Computed values

Fe2Pt3Cu2 (C2/m) was studied in DFT-r2SCAN, where its computed band gap equals 0.00 eV.